DFT results

Crystal	Symmetry	System	Method	Remark	e²qQ/h (⁹¹Zr) [MHz]
monoclinic ZrO2	P21/c	C on O's site next to a vacancy of O, charge -1, spin 1/2, on the O site with 4 Zr at a mean 2.21 Å and the O site with 3 Zr at a mean 2.09 Å, about C1 symmetry, nucleus: Zr with 6 O at 2.10 to 2.30 Å and 1 C at 2.19 Å, 6.19 Å from the atom with the most spin	r²SCAN on HSE06 geometries	not checked against measurements	-29.2